Simulation summary

- CuMgScS3 in R3m: r²SCAN+rVV10 shear modulus μ 36 GPa, elastic modulus 95 GPa
- MgMoN2 in P63/mmc: PBE shear modulus μ 184.7 GPa, elastic modulus 443 GPa